compound  space group  system  method  remark  result
single Hf-for-Ta substitution 0.6 Å deep in the N-terminated ε-TaN(10-11) slab  -  -  rev-vdW-DF2  this method missed its lab check on pure metals  substitution energy (Hf taken from solid Hf, Ta returned to solid Ta) -1.39 eV; segregation energy (from the like site 3.7 Å deep, negative if this site is favored) -0.14 eV
amorphous Ga-Zn oxide (Ga:Zn = 1:1)  -  O atom (bonded to 1 Ga and 2 Zn at 1.82 to 1.95 Å) (the highest in coupling of 3 such), defect-free, quenched sample 5  HSE06 on r2SCAN geometries  such values missed their lab check; a learned potential made the glass  quadrupole coupling C_Q of ¹⁷O 5.20 MHz
Si2H6* → SiH3SiH2* + H* on Ru(0001) precovered with 5.9 Cl/nm²  -  surface cell area 1.02 nm²  RPBE//rev-vdW-DF2  an adsorbate has partly split; it may split as it lands  activation barrier from the adsorbed reactant 0.06 eV
Pca2₁ Hf0.5Zr0.5O2 with 3.12% Ba on cation sites, compensated by vacancies on 1.56% of O sites  -  in-plane cell vectors of the polar phase's (111) plane scaled by +1% biaxial strain, own orientation of lowest energy, one special quasi-random Zr16Hf15BaO63 cell  HSE06 on r2SCAN+rVV10 geometries  not checked against measurements  energy relative to the polar Pca21 film 0.0 meV per formula unit
freestanding ZrO2 membrane with (001) faces and 6 cation layers, derived from the monoclinic P21/c polymorph  -  2×1 cell, bare, Al–F codoped (1 Al for Zr, 1 F for O) per 54 Å² cell, dopants in the outermost cation layer  one-shot HSE06 on r2SCAN+rVV10 orbitals and geometries  the same calculation in r2SCAN+rVV10 missed its lab check  segregation energy from the film's middle (negative if favorable) -1.683 eV per Al
Sn6/Ag(111)  -  no chemical reaction with the support  RPBE  the same calculation in r2SCAN+rVV10 missed its lab check  energy of the heaped or upright form less the flat-lying form 0.08 eV
Pca2₁ HfO2 with 6.25% Y on cation sites, compensated by vacancies on 1.56% of O sites  -  (111) film, -3% biaxial strain, Hf30Y2O63 SQS cell, homogeneous polarization switching with polar and spacer layers interchanged  HSE06 on r2SCAN+rVV10 geometries  -  theoretical band gap (at the transition state) 5.2 eV
MoN  Pnma  Ar trapped at a vacancy of Mo, Ar next to 6 N and 8 Mo, including the vacancy's formation, Ar taken from Ar gas, removed Mo referred to the pure element  r2SCAN+rVV10 on rescaled r2SCAN geometries  not checked against measurements; the defect's cell may have distorted, which slightly raises its energy  solution energy (without zero-point energy) 8.25 eV; solution energy (with zero-point energy from r2SCAN) 8.30 eV
Si  -  germanium–gold complex (Ge_Si–Au_Si), charge 0, spin 3/2, about C3v symmetry, nucleus: Ge with 3 Si at 2.38 Å and 1 Au at 2.52 Å, part of the defect, 2.52 Å from the atom with the most spin  hybrid DFT (HSE06)  the ground state is unsure; the isotropic part lacks core polarization  isotropic ⁷³Ge hyperfine coupling a -15.5 MHz; axial ⁷³Ge hyperfine coupling b (A∥ = a + 2b) -5.18 MHz
amorphous 10:1:1 indium-gallium-zinc oxide  -  O atom (bonded to 4 In at 2.08 to 2.36 Å), pristine, quenched model 5  HSE06 on r2SCAN geometries  such values missed their lab check; a learned potential made the glass  quadrupole coupling C_Q of ¹⁷O 3.61 MHz
RuAl  Pm-3m  randomly placed Al vacancies, 11.8 per 100 lattice sites, or 24% of the Al sites, begun with parallel moments  DFT (PBEsol)  relaxed without spin  density 8.14 g/cm³; volume change from the perfect crystal with as many sites (uncertain by 0.5 points or more) -5.9 %
GaAs  -  iridium in an interstitial position (Ir_i), charge +2, spin 1/2, about Cs symmetry, nucleus: As with 4 Ga at 2.45 to 2.46 Å, 6.19 Å from the atom with the most spin, mean of 2 alike  DD-PBE0 on HSE06 geometries  the isotropic part lacks core polarization  isotropic ⁷⁵As hyperfine coupling a 37.5 MHz; axial ⁷⁵As hyperfine coupling b (A∥ = a + 2b) 6.76 MHz
the gas-phase oxygen transfer RuCl4 + N2O → RuOCl4 + N2  -  -  ωB97M-V//ωB97X-D3(BJ)  spin-contaminated  Eckart tunneling factor at the highest transition state (100 °C) 1.5; Eckart tunneling factor at the highest transition state (200 °C) 1.3; Eckart tunneling factor at the highest transition state (300 °C) 1.2; Eckart tunneling factor at the highest transition state (400 °C) 1.1
gas-phase ion-pair formation e⁻ + Zr(OMe)4(OMe2) → Zr(OMe)3(OMe2)⁺ + OCH3⁻ + e⁻  -  -  ωB97M-V//ωB97X-D3(BJ)  not checked against measurements  thermochemical threshold energy at 0 K 7.58 eV
the reaction Ti(CH3CH(CH3)O)3* → Ti(CH3CH(CH3)O)2* + CH3CH(CH3)O* on Si/Ti-terminated C54-TiSi2(131) (axes a < b < c)  -  -  rev-vdW-DF2  this method puts whole depositions too far uphill  reaction energy (each species adsorbed separately) 0.25 eV
TiN  Fm-3m  ordered alloy with V on 1 of 8 Ti sites, neutral Ti7VN8 cell of symmetry Fm-3m, in tension along [100], other stresses relaxed  DFT (PBEsol)  may be of another magnetic state  true tensile stress (at 15% tensile strain) 35.4 GPa; true tensile stress (at 17.5% tensile strain) 34.7 GPa